First-principles data

Calculations on bilayer PbBi2Te2S2 with r²SCAN+rVV10 yield a normal stiffness per unit area of 32.0 GPa/nm, a tangential stiffness of 13.5 GPa/nm and a z_min(upper-layer nuclei) − z_max(lower-layer nuclei) of 3.170 Å.
With r²SCAN+rVV10, we obtain for the HfZrSe₄ bilayer a normal stiffness per unit area of 58.8 GPa/nm, a tangential stiffness of 17.2 GPa/nm and a z_min(upper-layer nuclei) − z_max(lower-layer nuclei) of 3.079 Å.
Calculations on the GaTe bilayer with r²SCAN+rVV10 yield a normal stiffness per unit area of 29.1 GPa/nm, a tangential stiffness of 15.5 GPa/nm and a z_min(upper-layer nuclei) − z_max(lower-layer nuclei) of 2.245 Å.
With r²SCAN+rVV10, we obtain for bilayer LuTe3 a normal stiffness per unit area of 54.7 GPa/nm, a tangential stiffness of 14.3 GPa/nm and a z_min(upper-layer nuclei) − z_max(lower-layer nuclei) of 3.732 Å.
With r²SCAN+rVV10, we obtain for bilayer YTe2Se a normal stiffness per unit area of 58.8 GPa/nm, a tangential stiffness of 15.4 GPa/nm and a z_min(upper-layer nuclei) − z_max(lower-layer nuclei) of 3.727 Å.
Calculations on bilayer Pb2Bi2Se5 with r²SCAN+rVV10 yield a normal stiffness per unit area of 32.0 GPa/nm, a tangential stiffness of 17.2 GPa/nm and a z_min(upper-layer nuclei) − z_max(lower-layer nuclei) of 2.751 Å.
With r²SCAN+rVV10, we obtain for the PbF₄ bilayer (remark: this method failed a lab check: normal stiffness) a normal stiffness per unit area of 108.5 GPa/nm.
With r²SCAN+rVV10, we obtain for bilayer MoCl3 (remark: this method failed a lab check: normal stiffness) a normal stiffness per unit area of 49.6 GPa/nm.